DFT results

KPd3Bi4 in R-3m, rhombohedral was studied in r²SCAN, where its density ρ equals 9.18 g/cm3, its E_coh equals 3.09 eV per atom and its DOS at the Fermi level equals 0.419 per eV per atom.
Within r²SCAN, LiMg2AlS4 in I-4, tetragonal is found to have a density ρ of 2.07 g/cm3.
LiBiF4 in P2_1/c, monoclinic was studied in r²SCAN, where its density ρ equals 5.78 g/cm3 and its E_coh equals 3.90 eV per atom.
Within r²SCAN+rVV10, Tl2Mo3Te3 in P-6m2, hexagonal is found to have a density ρ of 8.18 g/cm3, a decomposition energy (negative if stable) of 112 meV/atom, an E_coh of 3.98 eV per atom and a DOS at the Fermi level of 0.76 per eV per atom.